Q: What does r2SCAN+rVV10 give for orthorhombic SrBa₂Te₃ [Immm] (remark: without LO-TO splitting)?
A: The highest Γ-point phonon frequency is 119 cm-1.

Task: estimate the DFT (r2SCAN) result for monoclinic AuLaO₃ [P2₁/m] (T = 600 K).
Answer: frequency below which phonons contribute 50% of κL in 100 nm grains 65 cm-1 and frequency below which phonons contribute 90% of κL in 100 nm grains 251 cm-1

Task: estimate the DFT (r2SCAN) result for orthorhombic CuBiO₃ [Pnma].
Answer: max. polar LO freq. 704 cm-1

Q: What does r2SCAN with spin–orbit coupling give for Cd5TeS4 [R3m] (remark: The undoped crystal's own electrons and holes change the coefficient by 10 μV/K or more up to 10¹⁹ per cm³ at 300 K, up to 10¹⁹ at 600 K and up to 10²⁰ at 900 K, and the second set's often at heavier doping and lower temperature too. Those values, of which some even have their sign reversed, hang on the gap, and on giving electrons and holes the same relaxation time. r2SCAN can close a real gap. HSE06 gives these bands a gap of 0.31 eV)?
A: The ni(300 K) is 2.5e+18 cm^-3, the ni(600 K) is 7.5e+18 cm^-3 and the ni(900 K) is 1.5e+19 cm^-3.